When a single F adatom on monolayer WS2 is calculated with transition-state theory on HSE06//r2SCAN+rVV10 with r2SCAN+rVV10's prefactor (remark: the same calculation in r2SCAN+rVV10 missed its lab check on barriers), the site-to-site jump frequency per path along the easiest direction at 25 °C is 75 s⁻¹, the site-to-site jump frequency per path along the easiest direction at 100 °C is 11000 s⁻¹, the site-to-site jump frequency per path along the easiest direction at 250 °C is 3.3e+06 s⁻¹ and the site-to-site jump frequency per path along the easiest direction at 400 °C is 7.9e+07 s⁻¹. When the Cl adatom on single-layer 1T-PtSe2 is calculated with transition-state theory on rev-vdW-DF2 with r2SCAN+rVV10's prefactor (remark: the same calculation in r2SCAN+rVV10 missed its lab check on barriers), the site-to-site jump frequency per path along the easiest direction at 25 °C is 2.6e+09 s⁻¹, the site-to-site jump frequency per path along the easiest direction at 100 °C is 1e+10 s⁻¹, the site-to-site jump frequency per path along the easiest direction at 250 °C is 4.8e+10 s⁻¹ and the site-to-site jump frequency per path along the easiest direction at 400 °C is 1.1e+11 s⁻¹. We ran transition-state theory on RPBE with rev-vdW-DF2's prefactor on a single Ti adatom on bare TiN(111), ending in Ti (remark: the same calculation in r2SCAN+rVV10 missed its lab check on barriers; the program warned about an electronic state; the slab's magnetism may be an artefact) and found that its site-to-site jump frequency per path along the easiest direction at 25 °C is 5e+10 s⁻¹ and its site-to-site jump frequency per path along the easiest direction at 100 °C is 1.1e+11 s⁻¹. We ran transition-state theory on RPBE with r2SCAN+rVV10's prefactor on a single Cu adatom on the Al(111) surface whose outermost layer is one-quarter Ru (remark: not checked against measurements; a lower site was missed; a lower site may have been missed; the adatom is metastable, as it's lower once it enters or rearranges the surface; the adatom is partly embedded, or the surface buckles under it; the added element's arrangement is assumed) and found that its site-to-site jump frequency per path along the easiest direction at 25 °C is 1.3e+09 s⁻¹, its site-to-site jump frequency per path along the easiest direction at 100 °C is 6.7e+09 s⁻¹, its site-to-site jump frequency per path along the easiest direction at 250 °C is 4.4e+10 s⁻¹ and its site-to-site jump frequency per path along the easiest direction at 400 °C is 1.3e+11 s⁻¹. We ran transition-state theory on RPBE on B_1 on Pt(100) (remark: the same calculation in r2SCAN+rVV10 missed its lab check on barriers; the saddle lies beneath the surface; the prefactor is assumed, and may be tenfold off) and found that its site-to-site jump frequency per path along the easiest direction at 25 °C is 2.7e-08 s⁻¹, its site-to-site jump frequency per path along the easiest direction at 100 °C is 0.00041 s⁻¹, its site-to-site jump frequency per path along the easiest direction at 250 °C is 27 s⁻¹ and its site-to-site jump frequency per path along the easiest direction at 400 °C is 13000 s⁻¹. We ran transition-state theory on r2SCAN+rVV10 on a lone Cu atom adsorbed on Ag(111) with both in-plane lattice constants expanded by 1.5% (remark: not checked against measurements; only a scale, as the barrier is under 3 kT) and found that its site-to-site jump frequency per path along the easiest direction at 100 °C is 1.5e+11 s⁻¹, its site-to-site jump frequency per path along the easiest direction at 250 °C is 3.2e+11 s⁻¹ and its site-to-site jump frequency per path along the easiest direction at 400 °C is 4.9e+11 s⁻¹. We ran transition-state theory on r2SCAN+rVV10 on a single Co adatom on the Mo(110) surface whose outermost layer is one-quarter Pt (remark: not checked against measurements; functionals disagree on its spin; the added element's arrangement is assumed) and found that its site-to-site jump frequency per path along the easiest direction at 25 °C is 59 s⁻¹, its site-to-site jump frequency per path along the easiest direction at 100 °C is 9600 s⁻¹, its site-to-site jump frequency per path along the easiest direction at 250 °C is 3.2e+06 s⁻¹ and its site-to-site jump frequency per path along the easiest direction at 400 °C is 7.9e+07 s⁻¹. We ran transition-state theory on r2SCAN+rVV10 with PBEsol's prefactor on Os_1 on Rh(111) (remark: this method missed its lab check on barriers; functionals disagree on its spin; the slab's magnetism may be an artefact) and found that its site-to-site jump frequency per path along the easiest direction at 25 °C is 3.8e+08 s⁻¹, its site-to-site jump frequency per path along the easiest direction at 100 °C is 2.3e+09 s⁻¹, its site-to-site jump frequency per path along the easiest direction at 250 °C is 1.8e+10 s⁻¹ and its site-to-site jump frequency per path along the easiest direction at 400 °C is 5.8e+10 s⁻¹. When an isolated Mn adatom on graphene under 3% biaxial tensile strain is calculated with transition-state theory on r2SCAN+rVV10 (remark: this method missed its lab check on barriers; only a scale, as the barrier is under 3 kT), the site-to-site jump frequency per path along the easiest direction at 250 °C is 1.6e+11 s⁻¹ and the site-to-site jump frequency per path along the easiest direction at 400 °C is 3.1e+11 s⁻¹. We ran transition-state theory on r2SCAN+rVV10 on Ge_1 on Zn(0001) (remark: this method missed its lab check on barriers) and found that its site-to-site jump frequency per path along the easiest direction at 25 °C is 3.1e+10 s⁻¹ and its site-to-site jump frequency per path along the easiest direction at 100 °C is 7.6e+10 s⁻¹. When a single Au atom adsorbed on Cu(100) at a biaxial strain of −1.5% is calculated with transition-state theory on RPBE with r2SCAN+rVV10's prefactor (remark: not checked against measurements), the site-to-site jump frequency per path along the easiest direction at 25 °C is 72000 s⁻¹, the site-to-site jump frequency per path along the easiest direction at 100 °C is 2.3e+06 s⁻¹, the site-to-site jump frequency per path along the easiest direction at 250 °C is 1.1e+08 s⁻¹ and the site-to-site jump frequency per path along the easiest direction at 400 °C is 1e+09 s⁻¹. When an adsorbed Mg monomer on clean NiSi(010) (Miller indices referred to the Pnma cell with shortest edge b) is calculated with transition-state theory on r2SCAN+rVV10 (remark: this method missed its lab check on barriers; probably depends on the cell's size; the thin slab distorts; the surface is metastable, as it has a lower form), the site-to-site jump frequency per path along the easiest direction at 25 °C is 790 s⁻¹, the site-to-site jump frequency per path along the easiest direction at 100 °C is 72000 s⁻¹, the site-to-site jump frequency per path along the easiest direction at 250 °C is 1.2e+07 s⁻¹ and the site-to-site jump frequency per path along the easiest direction at 400 °C is 2.1e+08 s⁻¹. When O_1 on Ta(100) is calculated with transition-state theory on r2SCAN+rVV10 (remark: this method missed its lab check on barriers), the site-to-site jump frequency per path along the easiest direction at 25 °C is 350000 s⁻¹, the site-to-site jump frequency per path along the easiest direction at 100 °C is 8.8e+06 s⁻¹, the site-to-site jump frequency per path along the easiest direction at 250 °C is 3.5e+08 s⁻¹ and the site-to-site jump frequency per path along the easiest direction at 400 °C is 2.6e+09 s⁻¹. When a single Mn adatom on Ir(111) under 3% of biaxial compression is calculated with transition-state theory on PBEsol with r2SCAN+rVV10's prefactor (remark: not checked against measurements), the site-to-site jump frequency per path along the easiest direction at 25 °C is 3.1e+09 s⁻¹, the site-to-site jump frequency per path along the easiest direction at 100 °C is 1.2e+10 s⁻¹ and the site-to-site jump frequency per path along the easiest direction at 250 °C is 5.3e+10 s⁻¹. When Fe_1 on W(110) is calculated with transition-state theory on RPBE with r2SCAN+rVV10's prefactor (remark: the same calculation in r2SCAN+rVV10 missed its lab check on barriers), the site-to-site jump frequency per path along the easiest direction at 25 °C is 5100 s⁻¹, the site-to-site jump frequency per path along the easiest direction at 100 °C is 260000 s⁻¹, the site-to-site jump frequency per path along the easiest direction at 250 °C is 2.3e+07 s⁻¹ and the site-to-site jump frequency per path along the easiest direction at 400 °C is 2.7e+08 s⁻¹. When F_1 on Nb(110) is calculated with transition-state theory on RPBE with r2SCAN+rVV10's prefactor (remark: the same calculation in r2SCAN+rVV10 missed its lab check on barriers), the site-to-site jump frequency per path along the easiest direction at 25 °C is 3.2e+10 s⁻¹ and the site-to-site jump frequency per path along the easiest direction at 100 °C is 8.5e+10 s⁻¹.